crystal & system & theory & remark & result \\
\hline
gaseous AsEt2 & name: diethylarsenic & r2SCAN-D4//ωB97X-D3(BJ) & not checked against measurements & vertical IE 7.88 eV; vertical first electron affinity 0.57 eV; adiabatic electron affinity (EA_a) 0.74 eV; vertical detachment energy of the anion 0.76 eV \\
the gas-phase dissociative electron attachment e⁻ + CuF(OH) → Cu(OH) + F⁻ & - & PBE0-D3(BJ)//ωB97X-D3(BJ) & not checked against measurements; the double hybrid and the other functionals disagree & thermodynamic energy threshold E_thr at 0 K 0.72 eV \\